First-principles data

Crystal & Space group & System & Functional & Lowest optical phonon at the zone centre (negative if imaginary) [cm⁻¹] \\
\hline
rhombohedral Na₂TaNbO₆ (sodium tantalum niobium oxide) & R3 & biaxial ε∥ = -3%, (0001) plane & DFT-PBE & 110.8 \\
cubic ordered Sn₀.₁₂₅Si₀.₈₇₅ & P-43m & biaxial ε∥ = +1%, (001) plane & DFT-PBE & 98.09 \\
orthorhombic C1 Nb2 Si1 & Pmmn & - & MACE-MPA-0 (machine-learned potential) & -95.83 \\
tetragonal Ag1 I1 O4 & I-42m & +1% biaxial strain in (001), no Poisson relaxation & MACE-MPA-0+D3(BJ) (machine-learned potential) & 60.64 \\